Calculated properties

At the r2SCAN+U+rVV10 level, the (110) surface plane of NiV2O6 (nickel(II) metavanadate) (P4_2/mnm) (remark: perhaps lowered by a distortion) shows a surface energy γ of 0.82 J/m2. At the r²SCAN level, the (113) surface of K-phase YSiO2N (C2/c) (remark: may be polar) shows a surface energy γ of 1.50 J/m2. At the r²SCAN level, the (401) surface of monoclinic Y2O3 (C2/m) shows a surface energy γ of 1.07 J/m2. Measurements on Y2O3 (monoclinic, C2/m) find a mean surface energy of 2.78 J/m² (surface enthalpy). At the r²SCAN level, a (100)-oriented AuCu3-type Pd3Lu surface shows a surface energy γ of 1.74 J/m2. At the r²SCAN level, the (001) surface of Sr3GaP3 (Cmce) shows a surface energy γ of 0.48 J/m2. At the r²SCAN level, the (10-11) surface of CaZn2 (P63/mmc) shows a surface energy γ of 0.89 J/m2. According to r²SCAN, the (10-10) surface of Ca2Zn7 (R-3m) has a surface energy γ of 0.97 J/m2. At the r²SCAN level, the (210) surface of WIr2 (Pnma) shows a surface energy γ of 3.37 J/m2.